Calculations on the Cu–F complex (Cu_Zn–F_O) in wurtzite zinc oxide [P63mc] (charge 0, atom: F with 3 Zn at 2.06 to 2.08 Å, part of the defect) with r2SCAN ΔSCF (remark: such values missed their lab check, which had only other elements) yield a core-level F 1s binding-energy shift (relative to F on O's site at charge +1) of -0.75 eV, an initial-state part of the F 1s shift (relative to F on O's site at charge +1) of -0.82 eV and a final-state (screening) part of the F 1s shift (relative to F on O's site at charge +1) of 0.07 eV.
With r2SCAN-D4/SMD//B3LYP-D4 with no outer waters, we obtain for the aqueous conversion of [HfCl3(H2O)5]⁺ (dodecahedral, singlet) to [HfCl3(H2O)4]⁺ (pentagonal bipyramidal, singlet) (balanced by liquid water) (remark: not checked against measurements) a standard Gibbs energy change at 25 °C of -16.7 kJ/mol.
Calculations on interstitial B (B_i) in hcp cobalt [P63/mmc] (in the lowest form on its migration path) with GGA-PBEsol (remark: the same calculation in RPBE missed its lab check) yield a lowest principal value of the elastic dipole (positive if it expands the crystal) of 11.0 eV, a middle principal value of the elastic dipole (positive if it expands the crystal) of 11.0 eV and a highest principal value of the elastic dipole (positive if it expands the crystal) of 12.5 eV.
With r2SCAN+rVV10, we obtain for rutile TiO2 with 1 Hf for Ti in 8 formula units ((001) film at -2% biaxial strain, space group C2/m) (remark: not checked against measurements) a share of O in the valence band edge of 0.99 and a share of Ti in the conduction band edge of 0.95.